Formula  Symmetry  System  Functional  Result  experiment
Ba-Ag-Au-Bi compound Ba2AgAuBi2  P-6m2, #187  -  PET-OMat-S (machine-learned potential)  second-order elastic constant C44 16.47 GPa; Poisson's ratio (Voigt–Reuss–Hill average) 0.259; longitudinal wave velocity of the polycrystalline aggregate 2.713 km s⁻¹; isotropic aggregate VS 1.548 km s⁻¹; ΘD (elastic) 157.9 K  -
AuGaGeSe4  I-4  -  PET-OMat-S+D3(BJ) (machine-learned potential)  second-order elastic constant C44 27.27 GPa  -
K-Sr-Bi compound K5Sr2Bi3  I4/mmm, #139  -  PET-OMat-S (machine-learned potential)  second-order elastic constant C44 8.73 GPa; Poisson's ratio (Voigt–Reuss–Hill average) 0.251; longitudinal wave velocity of the polycrystalline aggregate 2.626 km s⁻¹; isotropic aggregate VS 1.515 km s⁻¹; ΘD (elastic) 140.4 K  -
beta-Si3N4  -  -  PET-MAD-S 1.6 (machine-learned potential)  second-order elastic constant C44 106.4 GPa; Poisson's ratio (Voigt–Reuss–Hill average) 0.279; estimated Vickers hardness (empirical correlation) 18.52 GPa; longitudinal wave velocity of the polycrystalline aggregate 11.18 km s⁻¹; isotropic aggregate VS 6.189 km s⁻¹; ΘD (elastic) 940.7 K  C44 106 GPa (β, ceramic, single-crystal constants from X-ray elastic constants via Kröner model, pressureless sintered, X-ray diffraction sin²ψ), Poisson's ratio 0.26 (β, ceramic, hot-pressed, MgO additive, minor oxynitride and WC inclusions), Vickers hardness 1530 kgf/mm² (β, ceramic, hot-pressed at 2023 K, grain size 0.63 um), longitudinal speed of sound 10600 m/s, or 10.6 km/s (β, ceramic, sintered, acicular grains in fine-grained matrix); Si3N4 (phase not stated): transverse speed of sound 6.1 km/s (ceramic, 298 K, hot-pressed), Debye temperature 1150 K
Hg2SSe  P3m1, #156  -  PET-OMAD-S (machine-learned potential)  second-order elastic constant C44 12.00 GPa; Poisson's ratio (Voigt–Reuss–Hill average) 0.382; longitudinal wave velocity of the polycrystalline aggregate 3.021 km s⁻¹; isotropic aggregate VS 1.322 km s⁻¹; ΘD (elastic) 148.1 K  -
gallium aluminum antimonide Ga4AlSb5  I-4m2, #119  -  PET-MAD-S 1.6 (machine-learned potential)  second-order elastic constant C44 35.84 GPa; Poisson's ratio (Voigt–Reuss–Hill average) 0.264; estimated Vickers hardness (empirical correlation) 4.156 GPa; longitudinal wave velocity of the polycrystalline aggregate 4.048 km s⁻¹; isotropic aggregate VS 2.294 km s⁻¹; ΘD (elastic) 247.1 K  -
indium aluminum arsenide InAl2As3  P3m1, #156  -  MACE-MPA-0 (machine-learned potential)  second-order elastic constant C44 23.40 GPa; Poisson's ratio (Voigt–Reuss–Hill average) 0.320; estimated Vickers hardness (empirical correlation) 4.155 GPa; longitudinal wave velocity of the polycrystalline aggregate 4.902 km s⁻¹; isotropic aggregate VS 2.523 km s⁻¹; ΘD (elastic) 286.9 K  -
gallium antimonide GaSb  P6_3mc, #186  same cell size and shape as InSb  DFT-LDA  second-order elastic constant C44 21.33 GPa; Poisson's ratio (Voigt–Reuss–Hill average) 0.046; longitudinal wave velocity of the polycrystalline aggregate 3.268 km s⁻¹; isotropic aggregate VS 2.255 km s⁻¹; ΘD (elastic) 226.1 K  unstrained GaSb (F-43m): longitudinal speed of sound 4.26 km/s (298 K), transverse speed of sound 2.52 km/s; unstrained GaSb (sphalerite, F-43m): Poisson's ratio 0.3; unstrained GaSb (zincblende, F-43m): Debye temperature 274 K (200 K, calorimetric)